Computed values

At the rev-vdW-DF2 level, c-C(CHCH₂)CHCHCHCHCH/Ru(0001) shows a minimum adsorbate–surface C–Ru distance of 2.14 Å and a r_max(C–C), adsorbate-internal bonds of 1.46 Å.
According to scalar-relativistic LDA, a neutral Fe atom interacting with a neutral Re atom in vacuum (collision: head-on, energy: CM frame, electronic state: lowest found) (remark: not checked against measurements) has an internuclear separation at closest approach for E = 300 eV of 0.842 Å, an internuclear separation at closest approach for E = 1000 eV of 0.639 Å and an internuclear separation at closest approach for E = 3000 eV of 0.4643 Å.
At the scalar-relativistic PBE0 level, a neutral Na atom interacting with a neutral As atom in vacuum (lowest electronic state found, classical scattering, repulsive part of the potential, vs. center-of-mass energy) (remark: not checked against measurements) shows a σ_m at 100 eV of 2.91 Å², a σ_m at 300 eV of 1.72 Å², a σ_m at 1000 eV of 0.837 Å² and a σ_m at 3000 eV of 0.380 Å².
According to r2SCAN meta-GGA, a Zn atom (bonded to 4 O; 3.59 Å from the defect) at interstitial H (charge -1; as H on metal; nearest metals In at 1.7 Å, In at 3.0 Å, Ga at 3.2 Å, In at 3.3 Å and Zn at 3.6 Å) in low-density a-InGaZnO₄ model with ρ = 4.75 g·cm⁻³ (remark: not checked against measurements; a learned potential made the glass; usually not the lowest form at this charge; without the cell's charged background, about 0.2 eV higher per unit of positive charge; with the core hole its sign may differ) has an initial-state Zn 1s core-level shift (CLS) from the mean Zn binding energy in the defect-free film of -0.28 eV and an initial-state Zn 1s core-level binding energy shift relative to the same atom in the defect-free structure of 0.00 eV.
According to scalar-relativistic r²SCAN, an isolated pair of neutral Li and Fe atoms (lowest electronic state found, the interaction energy over the bare nuclei's repulsion) (remark: not checked against measurements) has a Coulomb screening function at an internuclear distance of 0.07 Å of 0.607, a Coulomb screening function at an internuclear distance of 0.1 Å of 0.511, a Coulomb screening function at an internuclear distance of 0.125 Å of 0.448, a Coulomb screening function at an internuclear distance of 0.15 Å of 0.396, a Coulomb screening function at an internuclear distance of 0.2 Å of 0.311 and a Coulomb screening function at an internuclear distance of 0.25 Å of 0.242.
According to r²SCAN ΔSCF on r²SCAN+rVV10 geometries, a surface Zn atom (bonded to 3 F and O; 1.4 Å below the surface's top heavy atom; one of 4 alike) of fluorinated wurtzite ZnO(10-10), with 11.9 F per nm² (remark: its lab check passed, but had no case like this; the surface is metastable, as it has a lower form) has a Zn 2p3/2 CLS relative to the substrate component of 0.83 eV, an initial-state contribution to the Zn 2p3/2 core-level shift relative to the substrate peak of -0.10 eV and a screening component of the substrate-referenced zinc 2p3/2 binding-energy shift of 0.93 eV.
According to B3LYP-D4/C-PCM, the second transition state in the aqueous cleavage of the Si-C bond of SiF3-CH(SiH3)2 (a cluster model of SiC or SiCO) by F⁻ (3 further explicit waters, etchant at 1 mol/L, associative path; at this point: Si-C breaks and H transfer) has a d(Si–C) for the bond to the leaving group of 2.448 Å and an abs(ν_imag) of 1054 cm⁻¹.
According to r²SCAN+rVV10 on rescaled r²SCAN geometries, B trapped at a vacancy of Co in CoAl in Pm-3m (remark: not checked against measurements; run without spin, though r2SCAN would give the crystal moments) has a log10 of the vacancy-to-host-atom ratio at which half of the boron is trapped at 100 °C of -22.6, a log10 of the vacancy-to-host-atom ratio at which half of the boron is trapped at 400 °C of -12.9 and a log10 of the vacancy-to-host-atom ratio at which half of the boron is trapped at 800 °C of -8.5.